r²SCAN gives the complex formed by an oxygen vacancy defect and silicon replacing hafnium (Vac$_{\mathrm{O}}$–Si$_{\mathrm{Hf}}$) in ferroelectric orthorhombic HfO$_{2}$ (charge +2, at a 3-fold site of O, C1 symmetry, atom: the defect's Si, with 4 O as neighbours) (remark: the structure may be metastable in r2SCAN) an on-site force constant (stiffest axis, with all other atoms held) of 37.4 eV/Å², an on-site force constant (middle axis, with all other atoms held) of 34.7 eV/Å² and an on-site force constant (softest axis, with all other atoms held) of 28.7 eV/Å².

HSE gives hafnium on the silicon site near the HfO$_{2}$/silicon(001) interface (2.7 Å into the Si from interface 2, the lower (001) face of Si against HfO2, at a site bonded to 4 Si) (remark: one site in one model) a net spin moment (charge state -1) of 1 μB, a length of the Hf atom's shortest bond, to O (charge state -1) of 2.331 Å, an intrinsic atomic orbital (IAO) charge of the Hf atom (charge state -1) of 0.72 e and a largest Hirshfeld spin of one atom, on Hf (charge state -1) of 0.48 μB.